{"formula": "AlCu2Pt", "sg": "I-4m2, no. 119", "case": "Cu_Al⁰, 32-atom supercell", "xc": "GGA-PBEsol", "near-Fermi-level density of states (DOS, window half-width ≈ 0.4 eV) [states/eV per atom]": 0.322}
{"formula": "Ge2IrNi", "sg": "Pmc21, no. 26", "case": "Va_Ge⁰ (next to 2 Ge, 2 Ir and 4 Ni), 32-atom supercell, elemental reference states", "xc": "GGA-PBEsol", "ΔEf [eV]": 3.02}
{"formula": "CuPt7", "sg": "Fm-3m, no. 225", "case": "Sb_Cu, sublattice concentration 1/4", "xc": "optB88-vdW", "remark": "doubtful: it includes the strain energy of another functional's geometry", "substitution energy [eV]": -0.21}
{"formula": "As2In3Sb", "sg": "Cmc21, no. 36", "case": "(110)-oriented surface, 8.6 Å thin film", "xc": "HISS", "CBM depth below vacuum [eV]": 3.71}
{"formula": "Hf3N6NbTa2", "sg": "P3m1, no. 156", "xc": "HSE", "near-Fermi-level density of states (DOS, window half-width ≈ 0.4 eV) [states/eV per atom]": 0.225}
{"formula": "Li2AgMnCl6", "sg": "P1", "case": "neutral Mn-on-Li antisite (site 2 of 2), 30-atom cell, from the pure elements", "xc": "PET-OMat-S (machine-learned potential)", "ΔEf [eV]": 1.27}
{"formula": "Sc2Te3", "sg": "R-3", "case": "(11-20) surface, 14.1 Å film", "xc": "HSE", "calculated bandgap energy [eV]": 1.23}
{"formula": "N2TaW", "sg": "P3m1, no. 156", "case": "(11-20)-oriented surface, 4.5 Å thin film", "xc": "r²SCAN", "remark": "doubtful: the cells may differ in a second way, such as a distortion that only some of them made, so their differences needn't come from the stated change", "near-Fermi-level density of states (DOS, window half-width ≈ 0.2 eV) [states/eV per atom]": 0.259}
{"formula": "Mo3S3SeTe2", "sg": "Cm, no. 8", "case": "two-dimensional crystal, 2 monolayers", "xc": "r²SCAN+D3(BJ)", "remark": "doubtful", "IP [eV]": 4.09}
{"formula": "ordered BeGe0.5Si0.5As0.5P1.5", "sg": "P1, no. 1", "xc": "r²SCAN", "average distance from As to its 4 nearest neighbors [Å]": 2.312}
{"formula": "RbSO2H", "sg": "C2/m", "case": "neutral O vacancy (site 2 of 3), 40-atom cell, from the pure elements", "xc": "MACE-MPA-0 (machine-learned potential)", "ΔEf [eV]": 3.00}
{"formula": "OSiY", "sg": "R-3m, no. 166", "case": "Sb_Si, sublattice concentration 1/14", "xc": "vdW-DF-cx", "calculated max. energy gap near EF [eV]": 0.618, "calculated E_LUMO − E_HOMO [eV]": 0.000}